Crystal  Space group  System  Functional  Remark  Result
Ca/Si co-substituted wurtzite Al0.67Sc0.33N with cation-site fractions of 8.33% Ca and 8.33% Si  -  single-domain, fully relaxed Al24Sc16Si4Ca4N48 supercell, one special quasi-random structure  hybrid DFT (HSE06)  not checked against measurements  stiffness coefficient C11 277 GPa; stiffness coefficient C12 140 GPa; stiffness coefficient C13 125 GPa; stiffness coefficient C33 193 GPa; stiffness coefficient C44 93 GPa
ZrN  Fm-3m  solute Pt atoms, chemical-potential range limited by precipitation of the pure elements or by vacancies forming spontaneously, without other compounds as competing phases  PBEsol on r2SCAN geometries  not checked against measurements  activation energy for interstitial diffusion at equilibrium under Zr-rich conditions, referenced to the most stable site 7.76 eV; activation energy for interstitial diffusion at equilibrium under N-rich conditions, referenced to the most stable site 7.95 eV